| Formula | Case | Functional | Remark | Result |
|---|---|---|---|---|
| β-Si<sub>3</sub>N<sub>4</sub>(0001) (OH: 6.0 nm⁻², NH: 6.0 nm⁻²) | etch step (*N)2(*NH)Si(OH) + HF(g) + NH3(g) → (*N)2SiF(OH)···*NH2 + NH3(g) (HF adding across the Si-N back bond (to *NH), with NH3 as the proton's relay), 1.50 nm² surface cell | HSE06-D3(BJ)//r²SCAN+rVV10 with a ωB97M-V cluster correction | r2SCAN+rVV10 missed its lab check on barriers; a higher saddle may lie on the way; a lower path may exist; the saddle covers only a later part of the step; the saddle covers only part of the step; the surface is metastable, as it has a lower form | activation energy E<sub>a</sub> of the reverse reaction from an intermediate 0.91 eV |
| (0001)-oriented LaF<sub>3</sub> surface | ligand transfer F* + SiHCl(CH3)2 → H* + SiFCl(CH3)2, which hands H to a top La atom (originally bonded to 9 F), 1.33 nm² surface cell | rev-vdW-DF2//r²SCAN+rVV10 | r2SCAN+rVV10 missed its lab check on barriers; a higher saddle may lie on the way; a lower path may exist; the barrier may be largely the molecule's release from another site; the saddle covers only a later part of the step; the saddle covers only part of the step | reverse barrier height referenced to the adsorbed products 0.17 eV |
| hydroxylated monoclinic ZrO2(-111), with 2.3 terminal OH, 2.3 bridging OH and 2.3 H2O per nm² | reaction O-H* + WF6 → O-WF5* + HF (first ligand exchange), 1.33 nm² cell | HSE06-D3(BJ)//r²SCAN+rVV10 | r2SCAN+rVV10 missed its lab check on barriers; a higher saddle may lie on the way; the saddle covers only a later part of the step; the saddle covers only part of the step | reverse activation barrier E<sub>a</sub>,r with respect to the adsorbed products 0.76 eV |
| clean (0001) surface of Ru | reaction CoCp2 → Co(C5H5)* + C5H5* (dissociative adsorption), 1.01 nm² surface cell | RPBE//r²SCAN+rVV10 | r2SCAN+rVV10 missed its lab check on barriers; a lower path may exist; its electronic state is in doubt; the saddle may be that of another motion | reverse barrier 2.31 eV |
| diamond(100)-(2×1), with one H on each dimer atom | etch step (*C)2(*CH)CH + NF2(g) → (*C)2(*CH)C• + NHF2(g) (NF2• taking H), 1.01 nm² cell | HSE06-D3(BJ)//r²SCAN+rVV10 | this method missed its lab check on barriers; semilocal DFT tends to lower or remove radicals' barriers; the product is barely a minimum | reverse activation barrier with respect to the adsorbed final state 0.03 eV |
| bixbyite-structure In<sub>2</sub>O<sub>3</sub>(111) after fluorination, 10.1 F·nm⁻² | etch step *InF4 + HCl(g) → *InF4-Cl + H (on 1 F) (HCl splitting its H-Cl bond), 1.78 nm² surface cell | HSE06-D3(BJ)//r²SCAN+rVV10 | not checked against measurements; a barrierless path may exist; other bonds change too; the product isn't quite the equation's; the surface has many forms, and lower ones may exist | reverse barrier 0.42 eV |
| amorphous SiO<sub>2</sub> with a surface OH concentration of 4.1 per nm² | reaction O-H* + SiMe3(NMe2) → O-SiMe3* + HNMe2 (first ligand exchange), 1.45 nm² surface cell | r²SCAN+rVV10 | this method missed its lab check on barriers; a barrierless path may exist; a higher saddle may lie on the way; one patch of a glass that a learned potential made; the saddle covers only a later part of the step; the saddle covers only part of the step | E<sub>b</sub>,rev referenced to the adsorbed products 0.86 eV |
| SiO2 on Si0.75Ge0.25(001) strained to Si | Si dangling bond (backed by two Si and one Ge, a model of the Pb1 centre) near the interface, 1.0 Å into the Si0.75Ge0.25 from interface 1, total charge -1, reaction: Si-H → bare Si + H in a nearby bond | DFT-HSE06 | one path at one site in one model; the products have a lower arrangement; this method missed its lab check | reverse barrier 0.32 eV |